* H₂S on the bare tantalum (110) surface, non-dissociative adsorption, θ = 0.81 nm⁻²: RPBE (remark: at best metastable, as a reacted form is lower in r2SCAN+rVV10) length of the shortest adsorbate-to-surface S-Ta bond 2.56 angstrom
* H₂S on the bare TaC(100) surface, non-dissociative adsorption, θ = 0.78 nm⁻²: vdW-DF2 length of the shortest adsorbate-to-surface S-Ta bond 2.83 angstrom
* HexSH adsorbed on bare θ-TaN(0001), ending in Ta, non-dissociative adsorption, θ = 1.12 nm⁻²: r2SCAN+rVV10 (remark: the surface is metastable, as it has a lower form; at best metastable, as a reacted form is lower in r2SCAN+rVV10) length of the shortest adsorbate-to-surface S-Ta bond 2.45 angstrom, largest S-H bond length change, adsorbed minus free molecule 0.035 angstrom, largest S-C bond length change, adsorbed minus free molecule 0.032 angstrom